formula	symmetry	case	functional	remark	formation energy E_f [eV]
Ca6Au5Cu	#65	neutral Au vacancy (site 3 of 3), 36-atom supercell, referenced to the pure elements	r2SCAN+SOC	doubtful: it includes the strain energy of another functional's geometry	1.4
Ca3FeN3	#176	neutral Fe vacancy, 28-atom supercell, referenced to the pure elements	DFT-PBEsol	-	4.0
In5Ga3Te3Se5	P1	neutral Te vacancy (site 3 of 3), 32-atom cell, from the pure elements	HSE06+D3(BJ)	doubtful: it includes the strain energy of another functional's geometry	2.4
HfRh2Zn	#225	neutral Rh-on-Hf antisite defect, 32-atom supercell, referenced to the pure elements	DFT-PBEsol	-	3.0
Ge2HfTiO6	R3m	neutral O vacancy (site 1 of 2), 40-atom cell, from the pure elements	DFT-PBEsol	-	5.1
SrZnBiSb	C2/m	neutral Sb-on-Bi antisite, 32-atom cell, from the pure elements	SevenNet-0 (machine-learned potential)	-	-0.1
ordered In0.4Ga0.6N	#44	neutral Ga vacancy (site 2 of 2), 30-atom supercell, referenced to the pure elements	DFT-PBEsol	-	7.7
Ga4Al3As7	#146	neutral Al-on-Ga antisite defect (site 2 of 2), 42-atom supercell, referenced to the pure elements	PET-OMat-S (machine-learned potential)	-	-0.3